zirconium titanium nitride (Zr$_{2}$TiN$_{3}$) (space group #139), (110) surface, 9.0-Å-thick slab by r²SCAN (remark: doubtful: it includes the strain energy of another functional's geometry) → surface formation energy 1.52 J/m^2
calcium magnesium sulfide (CaMgS$_{2}$) (space group #166), (10$\bar{1}$0) surface, 4.5-Å-thick slab by MACE-MPA-0 (machine-learned potential) → surface formation energy 0.73 J/m^2
(001)-oriented intermetallic CaBi$_{2}$ surface (space group #63), 11.3-Å-thick slab by PET-MAD-S 1.6 (machine-learned potential) → surface formation energy 0.54 J/m^2
(100)-oriented Al$_{3}$N$_{2}$As surface (space group #44), 9.9-Å-thick slab by r²SCAN+SOC (remark: doubtful: it includes the strain energy of another functional's geometry) → surface formation energy 0.93 J/m^2
(110)-oriented chalcopyrite zinc tin phosphide surface, 7.9-Å-thick slab by LDA → surface formation energy 0.90 J/m^2
(11$\bar{2}$0)-oriented ordered SnS$_{0.5}$Se$_{0.5}$ surface (space group #166), 8.3-Å-thick slab by r²SCAN (remark: doubtful: it includes the strain energy of another functional's geometry) → surface formation energy 0.12 J/m^2
(11$\bar{2}$0)-oriented Al$_{2}$NP surface (space group #156), 7.0-Å-thick slab by PET-OMAD-S (machine-learned potential) → surface formation energy 0.50 J/m^2
(11$\bar{2}$0)-oriented MgPbSeTe surface (space group #160), 4.3-Å-thick slab by r²SCAN → surface formation energy 0.20 J/m^2
(100)-oriented PbSnSTe surface (space group #59), 6.5-Å-thick slab by r²SCAN → surface formation energy 0.47 J/m^2
(010)-oriented intermetallic MoAl$_{2}$ surface (space group #65), 12.1-Å-thick slab by GGA-PBE → surface formation energy 1.85 J/m^2
(10$\bar{1}$0)-oriented α-beryllium oxide surface, 14.0-Å-thick slab by GGA-PBEsol → surface formation energy 1.52 J/m^2
(010)-oriented ordered NbAs$_{0.5}$P$_{0.5}$ surface (space group #44), 6.9-Å-thick slab by PET-MAD-S 1.6 (machine-learned potential) → surface formation energy 2.50 J/m^2